the gas-phase dissociative electron attachment e⁻ + Ir(hfac)(CO)2 → Ir(hfac)(CO)⁻ + CO (hfac: hexafluoroacetylacetonato) was studied in PBE0-D3(BJ)//ωB97X-D3(BJ) (remark: not checked against measurements), where its thermodynamic threshold (T = 0 K) equals 0.68 eV.

the gas-phase dissociative ionization e⁻ + ZnMe(GeH3) → Zn(GeH3) + CH3⁺ + 2 e⁻ was studied in B2GP-PLYP-D3(BJ)//ωB97X-D3(BJ) (remark: not checked against measurements), where its thermodynamic threshold (T = 0 K) equals 12.70 eV.

Within ωB97M-V//ωB97X-D3(BJ), the gas-phase dissociative electron attachment e⁻ + GaMe(SMe) → Ga(SMe) + CH3⁻ (remark: not checked against measurements) is found to have a thermodynamic threshold (T = 0 K) of 1.10 eV.

the dipolar dissociation (DD) channel e⁻ + TaHF2 → H⁻ + [TaF2]⁺ + e⁻ (gas phase) was studied in PBE0-D3(BJ)//ωB97X-D3(BJ) (remark: not checked against measurements; a ground state's spin is unsure), where its thermodynamic threshold (T = 0 K) equals 10.58 eV.

Within CCSD(T)//ωB97X-D3(BJ), the gas-phase dissociative electron attachment e⁻ + TiClI → TiCl⁻ + I (remark: not checked against measurements) is found to have a thermodynamic threshold (T = 0 K) of 2.40 eV.

Within ωB97M-V//ωB97X-D3(BJ), dissociative electron capture by gaseous SiF3I to give SiF2I + F⁻ (remark: not checked against measurements) is found to have a thermodynamic threshold (T = 0 K) of 3.40 eV.

Within CCSD(T)//ωB97X-D3(BJ), the gas-phase dissociative electron attachment e⁻ + GeH(OMe) → GeH⁻ + OCH3 (remark: not checked against measurements) is found to have a thermodynamic threshold (T = 0 K) of 2.68 eV.

the gas-phase dissociative electron attachment e⁻ + IrMe3 → IrMe2⁻ + CH3 was studied in r²SCAN-D4//ωB97X-D3(BJ) (remark: not checked against measurements; a ground state's spin is unsure), where its thermodynamic threshold (T = 0 K) equals 1.64 eV.

Within CCSD(T)//ωB97X-D3(BJ), the gas-phase ion-pair formation e⁻ + RuHCl3 → RuHCl2⁺ + Cl⁻ + e⁻ (remark: not checked against measurements; some of this molecule's thresholds have a large triples correction; a ground state's spin is unsure) is found to have a thermodynamic threshold (T = 0 K) of 8.62 eV.

Within B2GP-PLYP-D3(BJ)//ωB97X-D3(BJ), the gas-phase dissociative electron attachment e⁻ + 1,4-C6H4F2 → C6H3F2 (SMILES Fc1[c]cc(F)cc1) + H⁻ (parent molecule: 1,4-difluorobenzene) (remark: not checked against measurements) is found to have a thermodynamic threshold (T = 0 K) of 4.40 eV.

Within PBE0-D3(BJ)//ωB97X-D3(BJ), the gas-phase dissociative electron attachment e⁻ + Mo(NtBu)2(OH)2 → Mo(NtBu)(OH)2⁻ + NtBu (remark: not checked against measurements) is found to have a thermodynamic threshold (T = 0 K) of 3.69 eV.

the gas-phase dissociative ionization e⁻ + AlH3(AsH3) → AlH2(AsH3) + H⁺ + 2 e⁻ was studied in B2GP-PLYP-D3(BJ)//ωB97X-D3(BJ) (remark: not checked against measurements), where its thermodynamic threshold (T = 0 K) equals 17.11 eV.

the gas-phase dissociative ionization e⁻ + TiCl(OMe) → Ti(OMe) + Cl⁺ + 2 e⁻ was studied in PBE0-D3(BJ)//ωB97X-D3(BJ) (remark: not checked against measurements; a ground state's spin is unsure), where its thermodynamic threshold (T = 0 K) equals 18.18 eV.

Within r²SCAN-D4//ωB97X-D3(BJ), the gas-phase dissociative electron attachment e⁻ + ZrF4(SMe2) → ZrF3(SMe2) + F⁻ (remark: not checked against measurements) is found to have a thermodynamic threshold (T = 0 K) of 3.41 eV.

the gas-phase dissociative electron attachment e⁻ + MgCpH → MgH⁻ + Cp was studied in B2GP-PLYP-D3(BJ)//ωB97X-D3(BJ) (remark: not checked against measurements), where its thermodynamic threshold (T = 0 K) equals 2.99 eV.

Within PBE0-D3(BJ)//ωB97X-D3(BJ), the reaction WO2I2(g) + e⁻ → WOI2⁻(g) + O(g) (remark: not checked against measurements) is found to have a thermodynamic threshold (T = 0 K) of 4.87 eV.

the gas-phase dissociative ionization e⁻ + Zn(CH2SiMe3)Cl → Zn(CH2SiMe3)⁺ + Cl + 2 e⁻ was studied in ωB97M-V//ωB97X-D3(BJ) (remark: not checked against measurements), where its thermodynamic threshold (T = 0 K) equals 11.59 eV.

fragmentation of a free NbH molecule into atomic niobium and the H⁻ anion upon electron capture was studied in r²SCAN-D4//ωB97X-D3(BJ) (remark: not checked against measurements), where its thermodynamic threshold (T = 0 K) equals 1.92 eV.

dissociative electron capture by gaseous TiBr3 to give TiBr2 + Br⁻ was studied in PBE0-D3(BJ)//ωB97X-D3(BJ) (remark: not checked against measurements), where its thermodynamic threshold (T = 0 K) equals 0.50 eV.

Within ωB97M-V//ωB97X-D3(BJ), the gas-phase dissociative ionization e⁻ + SbI → Sb + I⁺ + 2 e⁻ (remark: not checked against measurements) is found to have a thermodynamic threshold (T = 0 K) of 12.33 eV.

Within B2GP-PLYP-D3(BJ)//ωB97X-D3(BJ), the PtCl(CO)2 + Cl⁺ + 2e⁻ channel in the electron ionization of gas-phase PtCl2(CO)2 (remark: not checked against measurements) is found to have a thermodynamic threshold (T = 0 K) of 16.24 eV.

Within PBE0-D3(BJ)//ωB97X-D3(BJ), the gas-phase EI fragmentation IrOBr3 + e⁻ → [IrOBr2]⁺ + Br + 2e⁻ (remark: not checked against measurements) is found to have a thermodynamic threshold (T = 0 K) of 11.08 eV.

the gas-phase dissociative ionization e⁻ + PdI2 → PdI + I⁺ + 2 e⁻ was studied in ωB97M-V//ωB97X-D3(BJ) (remark: not checked against measurements; includes a large, rough spin-orbit shift), where its thermodynamic threshold (T = 0 K) equals 11.64 eV.

the gas-phase electron-impact dissociative ionization e + GaF(OH) → GaF⁺ + OH + 2e was studied in CCSD(T)//ωB97X-D3(BJ) (remark: not checked against measurements), where its thermodynamic threshold (T = 0 K) equals 12.52 eV.